Calculated properties

compound; space group; method; result
Na2SiH6; P-3m1, #164; r2SCAN; magnetization M 0.00 Bohr magnetons per atom
MgPdBi2 intermetallic; Amm2, #38; r2SCAN+rVV10; "mass density 9.83 g/cm^3; decomposition energy (negative if stable) 160 meV atom⁻¹; crystal binding energy relative to isolated atoms 3.05 eV/atom; DOS(EF) 0.51 per eV per atom"